{"formula": "solution-phase exchange [VO2(OH)2]⁻ + C6H8O7 ⇄ [VO(C6H5O7)(OH)(H2O)]⁻ + H2O (solvent: water)", "case": "ligand, in any protonation state: citrate", "xc": "PBE0-D3(BJ)/SMD//B3LYP-D4 with 12 explicit outer waters", "remark": "not checked against measurements, and ωB97M-V/SMD's mean absolute error on binding constants is 2.5 log units", "log10 equilibrium constant (25 °C)": 0.4}
{"formula": "amorphous InGaZnO4", "case": "O atom (bonded to 2 In, 1 Ga and 1 Zn; 3.46 Å from the defect) at an O vacancy with one H 4.2 Å away (charge -1; as H on metal; the missing O was bonded to 2 In, 1 Ga and 1 Zn; the metals nearest to the vacant site are In at 1.6 Å, In at 2.0 Å, Zn at 2.2 Å, Ga at 3.3 Å and Ga at 3.4 Å)", "xc": "HSE06 on r2SCAN geometries", "remark": "such values missed their lab check; a learned potential made the glass; metals trap two of the electrons, and in HSE06 such forms are almost never as stable as charge +1", "¹⁷O quadrupole coupling constant (C_Q) [MHz]": -2.35}
{"formula": "V_Ge near the SiO2/Si0.75Ge0.25(110) interface with Si0.75Ge0.25 coherently strained to Si", "case": "in the Si0.75Ge0.25, 4.8 Å away from interface 1, site bonded to 1 germanium and 3 silicon atoms", "xc": "TASK", "remark": "one site in one model; a nearby site is lower; a lower state of another sort isn't counted; the carrier is trapped on other atoms nearby; the same calculation in HSE06 missed its lab check", "energy of the 0/-1 transition level relative to the valence-band edge of Si0.75Ge0.25 [eV]": 0.27}
{"formula": "zinc blende Zn0.67Mg0.33O with Sr on 4.17% of the cation sites", "case": "stress-free, one quasi-random Zn30Mg16Sr2O48 cell", "xc": "r2SCAN+rVV10", "ECN(Zn)": 4.0, "d_mean(Zn), bond length [Å]": 1.975, "ECN(Mg)": 4.0, "d_mean(Mg), bond length [Å]": 1.962, "ECN(Sr)": 4.0, "d_mean(Sr), bond length [Å]": 2.316}
{"formula": "gaseous ReF5I", "xc": "ωB97X-D3(BJ)", "dipole moment [D]": 2.50}
{"formula": "gaseous SnH2(PMe3)", "case": "name: dihydrido(trimethylphosphine)tin", "xc": "binary-encounter-Bethe (BEB) theory on G0W0 levels//ωB97X-D3(BJ)", "remark": "not checked against measurements", "electron collisional ionisation rate coefficient in a Maxwellian plasma with kT_e = 2 eV [m³/s]": 1.6e-15, "electron collisional ionisation rate coefficient in a Maxwellian plasma with kT_e = 3 eV [m³/s]": 8.8e-15, "electron collisional ionisation rate coefficient in a Maxwellian plasma with kT_e = 5 eV [m³/s]": 4.2e-14, "electron collisional ionisation rate coefficient in a Maxwellian plasma with kT_e = 10 eV [m³/s]": 1.7e-13}
{"formula": "amorphous InGa3Zn2O8 with an amorphous HfO2 overlayer", "case": "added Ti atom (bonded to 6 O at 1.79 to 2.22 Å; 2.4 Å into the amorphous InGa3Zn2O8 from the interface) at Ti on Ga's site with added H (charge +2; 2.7 Å into the amorphous InGa3Zn2O8 from the interface) in a stack", "xc": "r2SCAN ΔSCF on HSE06 geometries", "remark": "atoms' shifts narrowly missed their lab check; one small model of the interface; includes a wider rearrangement of the stack; a final state kept from drawing electrons into an empty level", "Ti 2p3/2 core level to amorphous InGa3Zn2O8 VBM energy separation (calibrated to one measured peak) [eV]": 456.10}
{"formula": "cyclo[C(CH2CH2)CHCHCHCH]* + * → cyclo[C(CH2CH)CHCHCHCH]* + H* over Ir(100)", "xc": "optB88-vdW//rev-vdW-DF2", "remark": "not checked against measurements", "reaction energy with each species adsorbed separately [eV]": -0.41}
{"formula": "HZO", "sg": "P-1", "case": "Co interstitial, alloy with an ordered atomic arrangement", "xc": "DFT-HSE06", "remark": "a lower state may be missing; less sure for a partly filled d or f shell; the host's gap may be too narrow; this method missed its lab check", "(3+/2+) thermodynamic transition level above the valence band edge [eV]": 1.20, "(3+/2+) thermodynamic transition level below the conduction band edge [eV]": 4.25, "(2+/1+) thermodynamic transition level above the valence band edge [eV]": 3.08, "(2+/1+) thermodynamic transition level below the conduction band edge [eV]": 2.37, "(1+/0) thermodynamic transition level above the valence band edge [eV]": 4.51, "(1+/0) thermodynamic transition level below the conduction band edge [eV]": 0.93}
{"formula": "bare WC(0001), ending in W", "case": "ordered monolayer of the carboxylic acid C9H18O2 (R-COOH → RCOO* + ½ H2, R = octyl), 4.55 molecules/nm², 1 per cell", "xc": "rev-vdW-DF2", "remark": "this kind of calculation missed its lab check; such tilts were far too large; a carboxylate has bent over, and binds through its carbon too", "cant angle of the chains from the surface normal [°]": 35}
{"formula": "surface-fluorinated (-111)-oriented monoclinic HfO2 (fluorine areal density 18.3 nm⁻²)", "case": "surface Hf atom (bonded to 4 F and 4 O; 2.2 Å below the adsorbate-free surface's top heavy atom) beside intact adsorbed MeSH, θ = 0.76 nm⁻²", "xc": "r2SCAN ΔSCF on r2SCAN+rVV10 geometries", "remark": "its lab check passed, but had no case like this; the surface is metastable, as it has a lower form; its calibration, in a metal, may not carry over; a bond of the surface opens; less sure for a transition metal in a compound", "Hf 4f7/2 core ionization energy (relative to the vacuum level of the surface with no adsorbate, calibrated using one experimental peak) [eV]": 24.78}
{"formula": "an extra Rh atom in amorphous MgSiO3", "case": "charge +3, Fermi level at mid-gap, mean over cells' lowest sites", "xc": "r2SCAN+rVV10 on r2SCAN geometries", "remark": "not checked against measurements; a learned potential made the glass", "solution energy relative to bulk Rh [eV]": 4.99, "formation energy with μ_Rh set to the energy of an isolated Rh atom [eV]": -0.80}